Simulation summary

According to r2SCAN, a neutral missing yttrium atom (VY) in Ga$_{2}$PdMg$_{3}$Y$_{3}$ (P-62m, #189) (Y-rich conditions) has a unrelaxed formation energy of 3.71 eV.
According to r2SCAN, a neutral Ta vacancy in Bi4Ta2O11 (P-1) (site 2i at 0.41 0.2 0.69, Ta-rich) has a unrelaxed formation energy of 20.18 eV.
According to r2SCAN, a neutral missing zirconium atom (VZr) in orthorhombic zirconium molybdate (Zr-rich conditions) has a unrelaxed formation energy of 19.67 eV.
According to r²SCAN+rVV10, a neutral missing silicon atom (VSi) in dehydroxylated pyrophyllite (Al$_{2}$Si$_{4}$O$_{11}$) (Si-rich chemical potentials, position 2i, (x, y, z) = (0.23, 0.51, 0.7)) has a unrelaxed formation energy of 16.63 eV.